Simulation summary

When a Re dopant on an Al site (ReAl) in corundum (alumina) (charge +1, 3 unpaired electrons, no free-carrier scattering, 1e20 defects/cm³, averaged over directions) is calculated with r2SCAN + T-matrix and Boltzmann transport (remark: this method missed its lab check on dopants that give free carriers; the defect's scattering is probably a little low; leaves out scattering by the defect's spin or reorientation; may not be converged in the phonon mesh), the reduction of the lattice thermal conductivity at 300 K is 35 % and the added thermal resistivity at 300 K is 13 m K/kW.
We ran r2SCAN + T-matrix and Boltzmann transport on an Al dopant on a Si site (AlSi) in 3C-silicon carbide (F-43m, No. 216) (charge -1, no free-carrier scattering, 1e20 defects/cm³) (remark: this method missed its lab check on dopants that give free carriers; the defect's scattering is probably a little low) and found that its reduction of the lattice thermal conductivity at 300 K is 13 % and its added thermal resistivity at 300 K is 0.29 m K/kW.
We ran r2SCAN + T-matrix and Boltzmann transport on Bi on Mg's site in MgO (Fm-3m) (charge +1, no free-carrier scattering, 1e20 defects/cm³) (remark: this method missed its lab check on dopants that give free carriers; the defect's scattering is probably a little low) and found that its reduction of the lattice thermal conductivity at 300 K is 39 % and its added thermal resistivity at 300 K is 12 m K/kW.
We ran HSE06 (partly with r2SCAN force constants) + T-matrix and Boltzmann transport on V_O in β-gallium oxide (fourfold O site, charge +2, no free-carrier scattering, 1e20 defects/cm³, averaged over directions) (remark: the same calculation in r2SCAN missed its lab check on dopants that give free carriers; the defect's scattering is probably a little low; probably a little high, from the phonon mesh; a lower structure may have been missed; this charge state may not be the stable one) and found that its reduction of the lattice thermal conductivity at 300 K is 17 % and its added thermal resistivity at 300 K is 12 m K/kW.
We ran r2SCAN + T-matrix and Boltzmann transport on V_In in bixbyite indium oxide (Ia-3, No. 206) (C2-symmetric In site, charge -3, no free-carrier scattering, 1e20 defects/cm³) (remark: this method missed its lab check on dopants that give free carriers; the defect's scattering is probably a little low; the change in the bonds probably reaches beyond the atoms calculated; a lower structure may have been missed; this charge state may not be the stable one) and found that its reduction of the lattice thermal conductivity at 300 K is 25 % and its added thermal resistivity at 300 K is 24 m K/kW.
When a Cu dopant on an Al site (CuAl) in zincblende aluminum arsenide (F-43m, No. 216) (charge -2, no free-carrier scattering, 1e20 defects/cm³) is calculated with PBEsol (partly with r2SCAN force constants) + T-matrix and Boltzmann transport (remark: the same calculation in r2SCAN missed its lab check on dopants that give free carriers; the defect's scattering is probably a little low), the reduction of the lattice thermal conductivity at 300 K is 48 % and the added thermal resistivity at 300 K is 13 m K/kW.
When C on O's site in monoclinic HfO2 (P21/c) (threefold O site, charge +4, C relaxed off the site, like an interstitial beside a vacancy, no free-carrier scattering, 1e20 defects/cm³, averaged over directions) is calculated with r2SCAN + T-matrix and Boltzmann transport (remark: this method missed its lab check on dopants that give free carriers; the defect's scattering is probably a little low; the host's anharmonic force constants fit less well than usual), the reduction of the lattice thermal conductivity at 300 K is 31 % and the added thermal resistivity at 300 K is 34 m K/kW.
When a Sb dopant on a P site (SbP) in zincblende indium phosphide (neutral, 1e20 defects/cm³) is calculated with r2SCAN + T-matrix and Boltzmann transport (remark: this method missed its lab check), the reduction of the lattice thermal conductivity at 300 K is 56 % and the added thermal resistivity at 300 K is 20 m K/kW.
We ran HSE06 (partly with r2SCAN force constants) + T-matrix and Boltzmann transport on a S dopant on an O site (SO) in wurtzite beryllium oxide (P6<sub>3</sub>mc, No. 186) (neutral, 1e20 defects/cm³, averaged over directions) (remark: the same calculation in r2SCAN missed its lab check) and found that its reduction of the lattice thermal conductivity at 300 K is 41 % and its added thermal resistivity at 300 K is 1.8 m K/kW.
We ran HSE06 (partly with r2SCAN force constants) + T-matrix and Boltzmann transport on a Sn dopant on a Sb site (SnSb) in zincblende aluminum antimonide (charge -1, no free-carrier scattering, 1e20 defects/cm³) (remark: the same calculation in r2SCAN missed its lab check on dopants that give free carriers; the defect's scattering is probably a little low; the change in the bonds probably reaches beyond the atoms calculated) and found that its reduction of the lattice thermal conductivity at 300 K is 18 % and its added thermal resistivity at 300 K is 3.3 m K/kW.
When Ni at an interstitial site (Ni<sub>i</sub>) in cubic boron phosphide (neutral, 1e20 defects/cm³) is calculated with HSE06 (partly with r2SCAN force constants) + T-matrix and Boltzmann transport (remark: the same calculation in r2SCAN missed its lab check), the reduction of the lattice thermal conductivity at 300 K is 55 % and the added thermal resistivity at 300 K is 2.3 m K/kW.
We ran HSE06 (partly with r2SCAN force constants) + T-matrix and Boltzmann transport on interstitial B in C (Fd-3m) (charge +1, no free-carrier scattering, 1e20 defects/cm³) (remark: the same calculation in r2SCAN missed its lab check on dopants that give free carriers; from a small supercell, whose images affect the defect strongly) and found that its reduction of the lattice thermal conductivity at 300 K is 77 % and its added thermal resistivity at 300 K is 1.3 m K/kW.
We ran r2SCAN + T-matrix and Boltzmann transport on an O dopant on an As site (OAs) in zincblende gallium arsenide (F-43m, No. 216) (charge +1, no free-carrier scattering, 1e20 defects/cm³) (remark: this method missed its lab check on dopants that give free carriers; the defect's scattering is probably a little low) and found that its reduction of the lattice thermal conductivity at 300 K is 50 % and its added thermal resistivity at 300 K is 23 m K/kW.
We ran HSE06 (partly with r2SCAN force constants) + T-matrix and Boltzmann transport on a substitutional Cu atom (CuSi) in diamond cubic silicon (Fd-3m, No. 227) (charge -1, no free-carrier scattering, 1e20 defects/cm³) (remark: the same calculation in r2SCAN missed its lab check on dopants that give free carriers; rough, as its electronic state depends on the k-points; the force constants are rough) and found that its reduction of the lattice thermal conductivity at 300 K is 70 % and its added thermal resistivity at 300 K is 13 m K/kW.
We ran r2SCAN + T-matrix and Boltzmann transport on V_O in ZnInGaO<sub>4</sub> (indium gallium zinc oxide) (R3m, No. 160) (ordered model, (1 Ga + 3 In)-coordinated O site, neutral, 1e20 defects/cm³, averaged over directions) (remark: this method missed its lab check; the real, disordered material conducts heat much less well; probably a little high, from the phonon mesh; a lower structure may have been missed; this charge state may not be the stable one) and found that its reduction of the lattice thermal conductivity at 300 K is 28 % and its added thermal resistivity at 300 K is 15 m K/kW.
We ran PBEsol (partly with r2SCAN force constants) + T-matrix and Boltzmann transport on Fe on Al's site in wurtzite AlN (P63mc) (charge +1, 4 unpaired electrons, no free-carrier scattering, 1e20 defects/cm³, averaged over directions) (remark: the same calculation in r2SCAN missed its lab check on dopants that give free carriers; the defect's scattering is probably a little low; leaves out scattering by the defect's spin or reorientation; the force constants are rough; sensitive to a small gap between the defect's levels) and found that its reduction of the lattice thermal conductivity at 300 K is 61 % and its added thermal resistivity at 300 K is 4.9 m K/kW.
When a N dopant on an As site (NAs) in cubic boron arsenide (charge -1, 1 unpaired electron, N relaxed off the site, no free-carrier scattering, 1e20 defects/cm³) is calculated with PBEsol (partly with r2SCAN force constants) + T-matrix and Boltzmann transport (remark: the same calculation in r2SCAN missed its lab check on dopants that give free carriers; leaves out scattering by the defect's spin or reorientation; from a small supercell, whose images affect the defect strongly), the reduction of the lattice thermal conductivity at 300 K is 89 % and the added thermal resistivity at 300 K is 6.4 m K/kW.
We ran PBEsol (partly with r2SCAN force constants) + T-matrix and Boltzmann transport on a Cr dopant on a Si site (CrSi) in zincblende Ge<sub>0.5</sub>Si<sub>0.5</sub> (ordered model, neutral, 2 unpaired electrons, 1e20 defects/cm³) (remark: the same calculation in r2SCAN missed its lab check; leaves out scattering by the defect's spin or reorientation; from a small supercell, whose images affect the defect strongly; the real, disordered material conducts heat much less well) and found that its reduction of the lattice thermal conductivity at 300 K is 58 % and its added thermal resistivity at 300 K is 13 m K/kW.
We ran r2SCAN + T-matrix and Boltzmann transport on Si on N's site in BN (F-43m) (charge +2, 3 unpaired electrons, no free-carrier scattering, 1e20 defects/cm³) (remark: this method missed its lab check on dopants that give free carriers; the defect's scattering is probably a little low; leaves out scattering by the defect's spin or reorientation) and found that its reduction of the lattice thermal conductivity at 300 K is 50 % and its added thermal resistivity at 300 K is 1.2 m K/kW.
We ran PBEsol (partly with r2SCAN force constants) + T-matrix and Boltzmann transport on a Rh dopant on a Ga site (RhGa) in wurtzite gallium nitride (P6<sub>3</sub>mc, No. 186) (charge +2, no free-carrier scattering, 1e20 defects/cm³, averaged over directions) (remark: the same calculation in r2SCAN missed its lab check on dopants that give free carriers; the defect's scattering is probably a little low; from a small supercell, whose images affect the defect strongly) and found that its reduction of the lattice thermal conductivity at 300 K is 46 % and its added thermal resistivity at 300 K is 3.8 m K/kW.